Computed values

| Compound | System | Functional | Remark | Result |
|---|---|---|---|---|
| bare Ta(110) | F atom (in F3Si; bonded to Si, and to Ta of the surface; one of 2 alike) of reacted SiF4 (split into F3Si (on Ta) and F (on Ta)), coverage 0.81 per nm² | r2SCAN ΔSCF on r2SCAN+rVV10 geometries | not checked against measurements; other products may be lower | ΔBE(F 1s) vs. F bonded to Si in SiF₄(g) (adsorbate-free surface work function Φ added) -3.81 eV; F 1s BE shift, initial-state part (adsorbate-free surface WF added, reference: F bonded to Si in gas-phase SiF₄) 0.09 eV; F 1s BE shift due to final-state effects, referenced to F bound to Si in SiF₄ vapor (WF of the adsorbate-free surface added to the BE) -3.90 eV |
| bare Pt(111) slab | F atom (bonded to C; one of 6 alike) of intact adsorbed hexafluoroacetylacetone (enol), coverage 0.94 × 10¹⁴ cm⁻² | RPBE ΔSCF on r2SCAN+rVV10 geometries | not checked against measurements | core-level F 1s binding-energy shift (relative to F bonded to C in gaseous Hhfac, a mean over 6 such atoms, after adding the adsorbate-free surface's work function) -1.95 eV |